Simulation summary

When the (11-20) surface of InGaN2 (space group P3m1) (8.4 Å film) is calculated with DFT (PBEsol), the surface energy is 1.40 J/m². When CdZn$_5$O$_6$ (space group R3) is calculated with MACE-MPA-0 (machine-learned potential), the volume is 13.1 Å³ per atom. When Sn2Ge6TeSSe6 (space group #8) is calculated with r²SCAN+rVV10, the hole mass (harmonic mean over directions) is 0.413 m_e. We ran DFT-LDA on a sheet of orthorhombic GeS (space group Pnma) (2 layers) (remark: doubtful) and found that its hole mass (harmonic mean over directions) is 1.379 m_e. When the (11$\bar{2}$0) surface of GaAl$_4$P$_5$ (space group R3m) (5.8 Å thick layer) is calculated with SCAN, the ionization potential is 5.80 eV. When the (100) surface of YLuV2O8 (space group I-4m2) (7.1 Å film) is calculated with DFT (PBE), the electron affinity is 4.37 eV. We ran r2SCAN meta-GGA on Na2S (space group Fm-3m) and found that its calculated band gap is 3.32 eV. We ran HSE06 hybrid DFT on the (10$\bar{1}$0) surface of wurtzite HgTe (4.0 Å thick layer) and found that its calculated band gap is 1.63 eV. As measured, bulk HgTe (F-43m) has a band gap of 0.0 eV (300 K). We ran BLYP on the (010) surface of M-type YTaO$_4$ (11.1 Å thick layer) and found that its ionization potential is 6.74 eV. When the (100) surface of In$_5$As$_4$Sb (space group I$\bar{4}$m2) (4.4 Å thick layer) is calculated with PBE+D3 (remark: doubtful: it includes the strain energy of another functional's geometry), the surface energy is 0.52 J/m². When an Al-on-C substitution in bütschliite K$_2$CaC$_2$O$_6$ (Al doping level: 12.5%) is calculated with AM05 (remark: doubtful: the moment doesn't fit the electron count, so bands are partly filled on this k-mesh), the calculated widest gap near the Fermi level is 4.187 eV and the calculated gap between filled and empty levels is 0.000 eV. When HfTaSe$_3$Te (space group Pm) is calculated with PBE+D3(BJ), the density of states within about 0.4 eV of the Fermi level is 0.413 states/eV per atom.